Simulation summary

compound	space group	system	functional	remark	result
Ba3Bi2O6	P-1	hole-type charge carriers	HSE06 with spin–orbit coupling	The holes are so heavy that they may hop rather than move in bands, which the calculation assumes	Seebeck coefficient at 900 K (doping 1e+18 per cm³) 738 μV/K; Seebeck coefficient at 900 K (doping 1e+19 per cm³) 540 μV/K; Seebeck coefficient at 900 K (doping 1e+20 per cm³) 342 μV/K; Seebeck coefficient at 900 K (doping 1e+21 per cm³) 146 μV/K
Ag2SiSe3	Cmc2_1	hole-type charge carriers	r2SCAN with spin–orbit coupling	The undoped crystal's own electrons and holes change the coefficient by 10 μV/K or more up to 10¹⁸ per cm³ at 900 K, and the second set's often at heavier doping and lower temperature too. Those values hang on the gap, and on giving electrons and holes the same relaxation time. r2SCAN usually makes a gap too narrow. HSE06 gives these bands a gap of 1.47 eV	Seebeck coefficient at 900 K (doping 1e+18 per cm³) 579 μV/K; Seebeck coefficient at 900 K (doping 1e+19 per cm³) 459 μV/K; Seebeck coefficient at 900 K (doping 1e+20 per cm³) 268 μV/K; Seebeck coefficient at 900 K (doping 1e+21 per cm³) 119 μV/K
GaNb3O9	Pmc2_1	hole-type charge carriers	r2SCAN with spin–orbit coupling	-	Seebeck coefficient at 900 K (doping 1e+18 per cm³) 813 μV/K; Seebeck coefficient at 900 K (doping 1e+19 per cm³) 615 μV/K; Seebeck coefficient at 900 K (doping 1e+20 per cm³) 417 μV/K; Seebeck coefficient at 900 K (doping 1e+21 per cm³) 222 μV/K
CaMo2O7	P2_1	hole-type charge carriers	HSE06 with spin–orbit coupling	The holes are so heavy that they may hop rather than move in bands, which the calculation assumes	Seebeck coefficient at 900 K (doping 1e+18 per cm³) 899 μV/K; Seebeck coefficient at 900 K (doping 1e+19 per cm³) 701 μV/K; Seebeck coefficient at 900 K (doping 1e+20 per cm³) 503 μV/K; Seebeck coefficient at 900 K (doping 1e+21 per cm³) 305 μV/K
CaSnN2	R-3m	conduction-band electrons	r2SCAN with spin–orbit coupling	-	Seebeck coefficient at 900 K (doping 1e+18 per cm³) -436 μV/K; Seebeck coefficient at 900 K (doping 1e+19 per cm³) -244 μV/K; Seebeck coefficient at 900 K (doping 1e+20 per cm³) -91 μV/K
scheelite-type silver perrhenate	-	conduction-band electrons	r2SCAN with spin–orbit coupling	-	Seebeck coefficient at 900 K (doping 1e+18 per cm³) -716 μV/K; Seebeck coefficient at 900 K (doping 1e+19 per cm³) -518 μV/K; Seebeck coefficient at 900 K (doping 1e+20 per cm³) -321 μV/K; Seebeck coefficient at 900 K (doping 1e+21 per cm³) -137 μV/K
RbVO2(SO4)·3H2O	P2_1	conduction-band electrons	r2SCAN with spin–orbit coupling	The electrons are so heavy that they may hop rather than move in bands, which the calculation assumes	Seebeck coefficient at 900 K (doping 1e+18 per cm³) -801 μV/K; Seebeck coefficient at 900 K (doping 1e+19 per cm³) -602 μV/K; Seebeck coefficient at 900 K (doping 1e+20 per cm³) -403 μV/K; Seebeck coefficient at 900 K (doping 1e+21 per cm³) -198 μV/K
BaSi(PO4)2	C2/m	conduction-band electrons	r2SCAN with spin–orbit coupling	-	Seebeck coefficient at 900 K (doping 1e+18 per cm³) -558 μV/K; Seebeck coefficient at 900 K (doping 1e+19 per cm³) -361 μV/K; Seebeck coefficient at 900 K (doping 1e+20 per cm³) -176 μV/K; Seebeck coefficient at 900 K (doping 1e+21 per cm³) -61 μV/K
potassium hydroxide	P2_1/c	conduction-band electrons	HSE06 with spin–orbit coupling	-	Seebeck coefficient at 900 K (doping 1e+18 per cm³) -537 μV/K; Seebeck coefficient at 900 K (doping 1e+19 per cm³) -340 μV/K; Seebeck coefficient at 900 K (doping 1e+20 per cm³) -157 μV/K
Ag2SnF6	P4_2/mnm	conduction-band electrons	r2SCAN with spin–orbit coupling	-	Seebeck coefficient at 900 K (doping 1e+18 per cm³) -550 μV/K; Seebeck coefficient at 900 K (doping 1e+19 per cm³) -354 μV/K; Seebeck coefficient at 900 K (doping 1e+20 per cm³) -170 μV/K
MgB2C2	Pnnm	hole-type charge carriers	HSE06 with spin–orbit coupling	-	Seebeck coefficient at 900 K (doping 1e+18 per cm³) 676 μV/K; Seebeck coefficient at 900 K (doping 1e+19 per cm³) 479 μV/K; Seebeck coefficient at 900 K (doping 1e+20 per cm³) 289 μV/K; Seebeck coefficient at 900 K (doping 1e+21 per cm³) 150 μV/K
BaTa2O3(AsO4)2	R-3m	hole-type charge carriers	HSE06 with spin–orbit coupling	-	Seebeck coefficient at 900 K (doping 1e+18 per cm³) 833 μV/K; Seebeck coefficient at 900 K (doping 1e+19 per cm³) 635 μV/K; Seebeck coefficient at 900 K (doping 1e+20 per cm³) 436 μV/K; Seebeck coefficient at 900 K (doping 1e+21 per cm³) 239 μV/K
InGaO3	R-3	conduction-band electrons	r2SCAN with spin–orbit coupling	-	Seebeck coefficient at 900 K (doping 1e+18 per cm³) -442 μV/K; Seebeck coefficient at 900 K (doping 1e+19 per cm³) -249 μV/K; Seebeck coefficient at 900 K (doping 1e+20 per cm³) -92 μV/K
ZnHfN2	P3m1	hole-type charge carriers	HSE06 with spin–orbit coupling	-	Seebeck coefficient at 900 K (doping 1e+18 per cm³) 664 μV/K; Seebeck coefficient at 900 K (doping 1e+19 per cm³) 466 μV/K; Seebeck coefficient at 900 K (doping 1e+20 per cm³) 280 μV/K; Seebeck coefficient at 900 K (doping 1e+21 per cm³) 142 μV/K
AgVF6	P42/mcm	holes	HSE06 with spin–orbit coupling	-	Seebeck coefficient at 900 K (doping 1e+18 per cm³) 844 μV/K; Seebeck coefficient at 900 K (doping 1e+19 per cm³) 646 μV/K; Seebeck coefficient at 900 K (doping 1e+20 per cm³) 447 μV/K; Seebeck coefficient at 900 K (doping 1e+21 per cm³) 249 μV/K
K2SnAs2S6	P-3	hole-type charge carriers	r2SCAN with spin–orbit coupling	-	Seebeck coefficient at 900 K (doping 1e+18 per cm³) 786 μV/K; Seebeck coefficient at 900 K (doping 1e+19 per cm³) 596 μV/K; Seebeck coefficient at 900 K (doping 1e+20 per cm³) 398 μV/K; Seebeck coefficient at 900 K (doping 1e+21 per cm³) 198 μV/K
SbOF3	P-1	conduction-band electrons	r2SCAN with spin–orbit coupling	-	Seebeck coefficient at 900 K (doping 1e+18 per cm³) -596 μV/K; Seebeck coefficient at 900 K (doping 1e+19 per cm³) -399 μV/K; Seebeck coefficient at 900 K (doping 1e+20 per cm³) -209 μV/K; Seebeck coefficient at 900 K (doping 1e+21 per cm³) -65 μV/K
LiAlB14	Imma	conduction-band electrons	HSE06 with spin–orbit coupling	-	Seebeck coefficient at 900 K (doping 1e+18 per cm³) -597 μV/K; Seebeck coefficient at 900 K (doping 1e+19 per cm³) -400 μV/K; Seebeck coefficient at 900 K (doping 1e+20 per cm³) -210 μV/K; Seebeck coefficient at 900 K (doping 1e+21 per cm³) -66 μV/K
ScTiSbO6	P-31c	hole-type charge carriers	r2SCAN with spin–orbit coupling	-	Seebeck coefficient at 900 K (doping 1e+18 per cm³) 880 μV/K; Seebeck coefficient at 900 K (doping 1e+19 per cm³) 681 μV/K; Seebeck coefficient at 900 K (doping 1e+20 per cm³) 483 μV/K; Seebeck coefficient at 900 K (doping 1e+21 per cm³) 285 μV/K
Ca4SnSe5	C2/m	hole-type charge carriers	HSE06 with spin–orbit coupling	-	Seebeck coefficient at 900 K (doping 1e+18 per cm³) 721 μV/K; Seebeck coefficient at 900 K (doping 1e+19 per cm³) 523 μV/K; Seebeck coefficient at 900 K (doping 1e+20 per cm³) 325 μV/K; Seebeck coefficient at 900 K (doping 1e+21 per cm³) 131 μV/K
silver phosphate	I-42m	conduction-band electrons	HSE06 with spin–orbit coupling	-	Seebeck coefficient at 900 K (doping 1e+18 per cm³) -526 μV/K; Seebeck coefficient at 900 K (doping 1e+19 per cm³) -330 μV/K; Seebeck coefficient at 900 K (doping 1e+20 per cm³) -149 μV/K
Hf3ZrO8	I-42m	conduction-band electrons	r2SCAN with spin–orbit coupling	-	Seebeck coefficient at 900 K (doping 1e+18 per cm³) -776 μV/K; Seebeck coefficient at 900 K (doping 1e+19 per cm³) -578 μV/K; Seebeck coefficient at 900 K (doping 1e+20 per cm³) -381 μV/K; Seebeck coefficient at 900 K (doping 1e+21 per cm³) -190 μV/K
LiN3·H2O	P6_3/mcm	conduction-band electrons	HSE06 with spin–orbit coupling	-	Seebeck coefficient at 900 K (doping 1e+18 per cm³) -691 μV/K; Seebeck coefficient at 900 K (doping 1e+19 per cm³) -493 μV/K; Seebeck coefficient at 900 K (doping 1e+20 per cm³) -296 μV/K; Seebeck coefficient at 900 K (doping 1e+21 per cm³) -111 μV/K
CN	Pnnm	conduction-band electrons	HSE06 with spin–orbit coupling	-	Seebeck coefficient at 900 K (doping 1e+18 per cm³) -743 μV/K; Seebeck coefficient at 900 K (doping 1e+19 per cm³) -545 μV/K; Seebeck coefficient at 900 K (doping 1e+20 per cm³) -348 μV/K; Seebeck coefficient at 900 K (doping 1e+21 per cm³) -158 μV/K
NaAuSe2	P21/c	holes	r2SCAN with spin–orbit coupling	The undoped crystal's own electrons and holes change the coefficient by 10 μV/K or more up to 10¹⁹ per cm³ at 900 K, and the second set's often at heavier doping and lower temperature too. Those values hang on the gap, and on giving electrons and holes the same relaxation time. r2SCAN usually makes a gap too narrow. HSE06 gives these bands a gap of 1.56 eV	Seebeck coefficient at 900 K (doping 1e+18 per cm³) 109 μV/K; Seebeck coefficient at 900 K (doping 1e+19 per cm³) 567 μV/K; Seebeck coefficient at 900 K (doping 1e+20 per cm³) 391 μV/K; Seebeck coefficient at 900 K (doping 1e+21 per cm³) 197 μV/K
rubidium tetrachlorogallate	Pnma	conduction-band electrons	HSE06 with spin–orbit coupling	-	Seebeck coefficient at 900 K (doping 1e+18 per cm³) -566 μV/K; Seebeck coefficient at 900 K (doping 1e+19 per cm³) -370 μV/K; Seebeck coefficient at 900 K (doping 1e+20 per cm³) -188 μV/K; Seebeck coefficient at 900 K (doping 1e+21 per cm³) -69 μV/K
Ag2CdSiTe3Se	Cm	hole-type charge carriers	HSE06 with spin–orbit coupling	-	Seebeck coefficient at 900 K (doping 1e+18 per cm³) 651 μV/K; Seebeck coefficient at 900 K (doping 1e+19 per cm³) 467 μV/K; Seebeck coefficient at 900 K (doping 1e+20 per cm³) 281 μV/K; Seebeck coefficient at 900 K (doping 1e+21 per cm³) 125 μV/K
Ba2Pb	Pnma	conduction-band electrons	r2SCAN with spin–orbit coupling	The undoped crystal's own electrons and holes change the coefficient by 10 μV/K or more up to 10¹⁸ per cm³ at 300 K, up to 10¹⁹ at 600 K and up to 10²⁰ at 900 K, and the second set's often at heavier doping and lower temperature too. Those values hang on the gap, and on giving electrons and holes the same relaxation time. r2SCAN usually makes a gap too narrow. HSE06 gives these bands a gap of 0.28 eV	Seebeck coefficient at 900 K (doping 1e+18 per cm³) -96 μV/K; Seebeck coefficient at 900 K (doping 1e+19 per cm³) -120 μV/K; Seebeck coefficient at 900 K (doping 1e+20 per cm³) -166 μV/K; Seebeck coefficient at 900 K (doping 1e+21 per cm³) -90 μV/K
MgCdSeS	R3m	conduction-band electrons	HSE06 with spin–orbit coupling	-	Seebeck coefficient at 900 K (doping 1e+18 per cm³) -424 μV/K; Seebeck coefficient at 900 K (doping 1e+19 per cm³) -232 μV/K; Seebeck coefficient at 900 K (doping 1e+20 per cm³) -84 μV/K
silver nitrite	Imm2	hole-type charge carriers	r2SCAN with spin–orbit coupling	The undoped crystal's own electrons and holes change the coefficient by 10 μV/K or more up to 10¹⁸ per cm³ at 900 K, and the second set's often at heavier doping and lower temperature too. Those values hang on the gap, and on giving electrons and holes the same relaxation time. r2SCAN usually makes a gap too narrow. HSE06 gives these bands a gap of 2.65 eV	Seebeck coefficient at 900 K (doping 1e+18 per cm³) 775 μV/K; Seebeck coefficient at 900 K (doping 1e+19 per cm³) 614 μV/K; Seebeck coefficient at 900 K (doping 1e+20 per cm³) 417 μV/K; Seebeck coefficient at 900 K (doping 1e+21 per cm³) 227 μV/K
Sm2SCl4	C2/c	hole-type charge carriers	r2SCAN with spin–orbit coupling	-	Seebeck coefficient at 900 K (doping 1e+18 per cm³) 800 μV/K; Seebeck coefficient at 900 K (doping 1e+19 per cm³) 602 μV/K; Seebeck coefficient at 900 K (doping 1e+20 per cm³) 404 μV/K; Seebeck coefficient at 900 K (doping 1e+21 per cm³) 206 μV/K
LiSrBS3	Pnma	hole-type charge carriers	r2SCAN with spin–orbit coupling	-	Seebeck coefficient at 900 K (doping 1e+18 per cm³) 782 μV/K; Seebeck coefficient at 900 K (doping 1e+19 per cm³) 583 μV/K; Seebeck coefficient at 900 K (doping 1e+20 per cm³) 385 μV/K; Seebeck coefficient at 900 K (doping 1e+21 per cm³) 184 μV/K